DFT results

Within r2SCAN+rVV10, a single H adatom on monolayer 1T-PtSe2 is found to have a distance to the nearest Se atom (at its lowest site) of 1.61 Å, a height above the clean surface's outermost atom (at its lowest site) of -0.03 Å, a Bader charge (at its lowest site) of 0.00 e and a magnitude of its Hirshfeld spin moment (at its lowest site) of 0.02 μB.
Within r2SCAN+rVV10, a single Bi adatom on 1L-MoSe₂ is found to have a distance to the nearest Se atom (at its lowest site) of 3.53 Å, a height above the clean surface's outermost atom (at its lowest site) of 2.97 Å, a Bader charge (at its lowest site) of 0.12 e and a magnitude of its Hirshfeld spin moment (at its lowest site) of 2.53 μB.